Simulation summary

Task: estimate the DFT (PBEsol) result for a substitutional Sn impurity at the Sb site (Sn_{Sb}) (site 3 of 3) in Al₈As₅Sb₃ (P1) (1 out of 6) (remark: doubtful).
Answer: substitutional energy 1.1 eV

Q: What does DFT (PBEsol) give for a substitutional Zr impurity at the Au site (Zr_{Au}) in Pd₂Au (I4/mmm) (1 out of 9) (remark: doubtful)?
A: The substitutional energy is -3.6 eV.

Task: estimate the SCAN result for a substitutional Au impurity at the Cu site (Au_{Cu}) in CoNiCuAl₂ (P3m1) (1 out of 6) (remark: doubtful: it includes the strain energy of another functional's geometry).
Answer: substitutional energy -0.6 eV

Q: What does hybrid DFT (HSE06) give for a substitutional Sc impurity at the Hf site (Sc_{Hf}) in Hf₃ZrC₂ (R-3m) (1 out of 12) (remark: doubtful: it includes the strain energy of another functional's geometry)?
A: The substitutional energy is 0.2 eV.

Task: estimate the PET-OMat-S (machine-learned potential) result for a substitutional P impurity at the Se site (P_{Se}) (site 3 of 4) in TaMo₃S₄Se₄ (P1) (1 out of 8) (remark: doubtful: it includes the strain energy of another functional's geometry).
Answer: substitutional energy 1.1 eV

Task: estimate the DFT (LDA) result for a substitutional Cd impurity at the Al site (Cd_{Al}) (site 1 of 3) in FeAl₆ (Cmcm) (1 out of 24) (remark: doubtful: it includes the strain energy of another functional's geometry).
Answer: substitutional energy 0.6 eV

Task: estimate the r²SCAN+SOC result for a substitutional Zn impurity at the Al site (Zn_{Al}) in V₂Ir₃Al (P4/mmm) (1 out of 4).
Answer: substitutional energy 1.3 eV

Task: estimate the MACE-MPA-0 (machine-learned potential) result for a substitutional Ge impurity at the As site (Ge_{As}) in Ba₂Ag₂AsSb (P-6m2) (1 out of 4).
Answer: substitutional energy 1.2 eV

Q: What does DFT (r2SCAN) give for a substitutional Zn impurity at the Ag site (Zn_{Ag}) in Sc₄Ag₂CuAl (R-3m) (1 out of 8)?
A: The substitutional energy is -0.4 eV.

Task: estimate the hybrid DFT (HSE06) result for a substitutional Ru impurity at the In site (Ru_{In}) (next to 4 P) in In₃Al₃P₅Sb (Pm) (1 out of 6) (remark: doubtful: it includes the strain energy of another functional's geometry).
Answer: substitutional energy 1.7 eV

Task: estimate the r²SCAN+SOC result for Mg substituting for In in Ti3In (Pm-3n) (1 in 8).
Answer: substitutional energy 1.7 eV

Q: What does BLYP give for a substitutional Cd impurity at the Ag site (Cd_{Ag}) in AgHg₂AlS₄ (I-42m) (1 out of 5)?
A: The substitutional energy is -0.3 eV.

Q: What does r²SCAN+rVV10 give for a substitutional Cu impurity at the Ru site (Cu_{Ru}) (next to 4 Al, 6 Ru and 4 Ta) in TaRu₅Al₄ (P4/mmm) (1 out of 20)?
A: The substitutional energy is 1.2 eV.

Task: estimate the vdW-DF2 result for P substituting for Si (site 7 of 7) in GeSi13 (Cm) (1 in 65) (remark: doubtful: it includes the strain energy of another functional's geometry).
Answer: substitutional energy 0.6 eV

Task: estimate the hybrid DFT (HSE06) result for Mo substituting for Ti in MoSi2-type Ti2Pd (I4/mmm) (1 in 18) (remark: doubtful).
Answer: substitutional energy 1.0 eV

Task: estimate the SCAN result for a substitutional Pt impurity at the Rh site (Pt_{Rh}) (next to 1 P) in Rh₂Ni₂AsP (P4mm) (1 out of 8) (remark: doubtful: it includes the strain energy of another functional's geometry).
Answer: substitutional energy 0.8 eV

Task: estimate the DFT (PBEsol) result for Cl substituting for Te in chalcopyrite CuGaTe2 (I-42d) (1 in 16).
Answer: substitutional energy 0.6 eV

Q: What does hybrid DFT (HSE06) give for Nb substituting for V (next to 2 Ru and 6 V) in V8Ru (I4/mmm) (1 in 24) (remark: doubtful: the cells may differ in a second way, such as a distortion that only some of them made, so their differences needn't come from the stated change)?
A: The substitutional energy is 0.1 eV.

Q: What does DFT (LDA) give for a substitutional Fe impurity at the Ir site (Fe_{Ir}) in IrPt₂ (P-3m1) (1 out of 9) (remark: doubtful: it includes the strain energy of another functional's geometry)?
A: The substitutional energy is -0.5 eV.

Task: estimate the DFT (r2SCAN) result for a substitutional Zr impurity at the Ti site (Zr_{Ti}) in TiNi₂ZnAl₄ (I4/mmm) (1 out of 4).
Answer: substitutional energy -0.2 eV

Q: What does MS-PBEl give for a substitutional Sn impurity at the In site (Sn_{In}) (8-fold site) in InAlAs₂ (Amm2) (1 out of 12) (remark: doubtful: it includes the strain energy of another functional's geometry)?
A: The substitutional energy is 0.1 eV.

Task: estimate the PET-OMAD-S (machine-learned potential) result for a substitutional Zr impurity at the Nb site (Zr_{Nb}) in Nb₄Mo₅ (I4/mmm) (1 out of 12).
Answer: substitutional energy 0.3 eV

Task: estimate the DFT (r2SCAN) result for Cd substituting for Sn (next to 4 In, 6 Mg and 2 Sn) in Mg3In2Sn3 (P-1) (1 in 12) (remark: doubtful: the cells may differ in a second way, such as a distortion that only some of them made, so their differences needn't come from the stated change).
Answer: substitutional energy -0.1 eV

Q: What does TM give for a substitutional C impurity at the N site (C_{N}) (site 4 of 4) in In₂Ga₃AlN₆ (R3) (1 out of 12) (remark: doubtful: it includes the strain energy of another functional's geometry)?
A: The substitutional energy is 3.3 eV.